When orthorhombic CdMg$_3$F$_8$ (space group Cmmm, #65) (uniaxial [100] strain of +1.5%) is calculated with PBEsol, the lattice constant a is 6.797 Å, the lattice constant b is 6.782 Å, the lattice constant c is 6.320 Å, the density is 3.845 g/cm³, the mean distance to the nearest neighbour is 2.026 Å and the shortest distance from Mg to its first shell of neighbours is 1.998 Å.
When InCu2 (P63/mmc) is measured, a = 4.27, c = 5.24 Å (NiAs type). When eta-InCu$_2$ is calculated with r2SCAN, the lattice constant a is 4.419 Å, the lattice constant c is 5.291 Å, the density is 8.978 g/cm³, the mean distance to the nearest neighbour is 2.583 Å, the shortest distance from In to its first shell of neighbours is 2.551 Å and the longest distance from In to its first shell of neighbours is 2.874 Å.
When MgCu2SnS4 (space group I-4) (-0.75% uniaxial strain along [001]) is calculated with PBEsol, the lattice constant a is 5.447 Å, the lattice constant c is 10.94 Å, the density is 4.078 g/cm³, the mean distance to the nearest neighbour is 2.323 Å, the shortest distance from Sn to its first shell of neighbours is 2.441 Å and the longest distance from Sn to its first shell of neighbours is 2.441 Å.
Experiment gives AuLiSb (F-43m) a = 6.328 Å (ordered ternary Zintl phase, fcc). When cubic AuLiSb (space group F-43m, #216) is calculated with LDA, the lattice constant a is 6.263 Å, the density is 8.805 g/cm³, the mean distance to the nearest neighbour is 2.712 Å, the shortest distance from Sb to its first shell of neighbours is 2.712 Å and the longest distance from Sb to its first shell of neighbours is 2.712 Å.
We ran PBE on W2AuAl5 (space group P4/mmm) (at 15 GPa) and found that its lattice constant a is 3.794 Å, its lattice constant c is 8.031 Å, its density is 10.05 g/cm³, its mean distance to the nearest neighbour is 2.683 Å, its shortest distance from Al to its first shell of neighbours is 2.683 Å and its longest distance from Al to its first shell of neighbours is 2.782 Å.
When hexagonal Sn$_3$CuAu$_2$ (space group P6$_3$/mcm, #193) (+3% (0001) biaxial strain) is calculated with PBEsol, the lattice constant a is 7.587 Å, the lattice constant c is 5.308 Å, the density is 10.21 g/cm³, the mean distance to the nearest neighbour is 2.690 Å and the strain normal to the (0001) plane is -1.572 %.
We ran PBEsol on orthorhombic Fe$_5$Mn$_3$ (space group Cmm2, #35) (at 3 GPa) and found that its lattice constant a is 2.752 Å, its lattice constant b is 3.901 Å, its lattice constant c is 15.77 Å, its density is 8.712 g/cm³, its mean distance to the nearest neighbour is 2.379 Å and its shortest distance from Fe to its first shell of neighbours is 2.387 Å.
When hexagonal WHfN$_2$ (space group P-6, #174) (-2.25% (0001) biaxial strain) is calculated with PBE, the lattice constant a is 5.135 Å, the lattice constant c is 5.926 Å, the density is 14.37 g/cm³, the mean distance to the nearest neighbour is 2.076 Å, the shortest distance from N to its first shell of neighbours is 1.989 Å and the longest distance from N to its first shell of neighbours is 2.201 Å.
We ran PBE on PbBi (space group P4/mmm) (-3% biaxial strain in the (110) plane) (remark: doubtful: the k-mesh, or the interpolation on it, may be too coarse) and found that its lattice constant a is 3.582 Å, its lattice constant c is 5.018 Å, its mean distance to the nearest neighbour is 3.489 Å, its shortest distance from Pb to its first shell of neighbours is 3.489 Å, its longest distance from Pb to its first shell of neighbours is 3.640 Å and its strain normal to the (110) plane is 5.528 %.
When HfTiB2 (space group Pmc21) is calculated with PBEsol, the lattice constant a is 3.120 Å, the lattice constant b is 4.732 Å, the lattice constant c is 6.277 Å, the density is 8.886 g/cm³ and the mean distance to the nearest neighbour is 2.116 Å.
We ran rev-vdW-DF2 on trigonal Ge$_3$Si$_5$C$_5$Sn$_3$ (space group P3m1, #156) and found that its lattice constant a is 3.373 Å, its lattice constant c is 26.67 Å, its density is 4.895 g/cm³ and its mean distance to the nearest neighbour is 2.085 Å.
We ran PBE on orthorhombic PtCoRuSi$_6$ (space group Imm2, #44) (+0.75% (100) biaxial strain) and found that its lattice constant a is 3.832 Å, its lattice constant b is 6.228 Å, its lattice constant c is 11.04 Å, its density is 6.600 g/cm³, its mean distance to the nearest neighbour is 2.352 Å and its shortest distance from Co to its first shell of neighbours is 2.306 Å.